First-principles data

DFT-r2SCAN gives IrBiS (P2_13) an electron occupation of the 6s subshell per bismuth atom of 1.8, a band center ε_6s − E_VBM of occupied Bi states of -10.83 eV, an electron occupation of the 6p subshell per bismuth atom of 2.9, a band center ε_6p − E_VBM of occupied Bi states of -3.31 eV, an electron occupation of the 5d subshell per iridium atom of 8.0 and a band center ε_5d − E_VBM of occupied Ir states of -2.46 eV.
DFT-HSE06 gives YSbO4 (C2/c) a calculated direct band gap of 4.24 eV, a calculated band gap in the presence of spin-orbit coupling of 4.13 eV and a calculated minimum direct band gap with spin-orbit coupling of 4.24 eV.
DFT-HSE06 predicts that Cd2Pb3O8 (C2/m) has a calculated bandgap of 1.46 eV.
DFT-r2SCAN gives PdYGe3 (P2/m) an electron occupation of the 4p subshell per germanium atom of 2.8 and an occupied Ge 4p band center relative to the Fermi level of -3.61 eV.